## Sc-doped m-ZrO2 (P21/c), 6.25 cat% Sc, with 1.56% compensating O vacancies, +1% biaxial strain relative to the polar phase's (001) plane, lowest-energy orientation for this phase, one Zr30Sc2O63 SQS cell
r2SCAN+rVV10 results
remark: not checked against measurements
average low-frequency dielectric constant at constant strain: 20.1
static relative permittivity perpendicular to the film plane, strain held fixed, long axis along the normal and twofold axis lying in the plane: 16.8
average high-frequency dielectric constant ε_∞: 4.86
smallest principal component of the clamped static dielectric tensor: 16.6
intermediate principal low-frequency dielectric constant at constant strain, ionic plus electronic: 21.7
maximum principal value of the clamped static dielectric tensor (constant strain): 22.0

## gas-phase dissociation MeCpH⁺ → C5H5 (SMILES [C]1=CC=CC1) + CH3⁺, parent molecule: 1-methylcyclopentadiene
ωB97M-V//ωB97X-D3(BJ) results
remark: not checked against measurements
dissociation energy (T = 0 K): 6.52 eV

## bond scission of adsorbed CH3N(CH2)NH2 that gives CH3N(CH)NH2* and H* on ruthenium (0001)
harmonic transition-state theory on rev-vdW-DF2 results
remark: this method missed its lab check on barriers
log10 of the forward rate constant in s⁻¹ at 200 °C: 9.0
log10 of the forward rate constant in s⁻¹ at 300 °C: 9.7
log10 of the forward rate constant in s⁻¹ at 400 °C: 10.2
base-10 logarithm of the per-site reverse rate constant in s⁻¹ at 300 °C and unit coverages: 7.1

## beta-Si3N4 (0001) surface, 6.0 NH2/nm² + 6.0 NH/nm², reaction N-H* + HfI4 → N-HfI3* + HI (first ligand exchange), 1.50 nm² supercell
ωB97M-V//r2SCAN+rVV10 results
remark: not checked against measurements
E(separated products) − E(separated reactants): -0.68 eV
energy of the separated products relative to the separated reactants, at the best site found: -1.36 eV
ΔE_rxn from the separated reactants to the adsorbed products, prior to desorption: -1.13 eV
desorption energy of the gaseous product: 0.45 eV